compound & system & theory & remark & equilibrium charge state for E$_F$ = E$_{VBM}$ of 4H-SiC [e] & equilibrium defect charge with E$_F$ aligned to the bottom of the conduction band of 4H-SiC [e] \\
\hline
interstitial C atom close to the interface between SiO$_2$ and 4H-SiC(1$\bar{1}$00) & 0.9 Å into the 4H-SiC from interface 1, bonded to 3 C at charge +2, bonded to 3 C + 1 Si at charge -4 & HISS & one site in one model; shallow levels aren't counted; includes a wider rearrangement of the stack; the defect moves or rebonds away from this site & 2 & -4 \\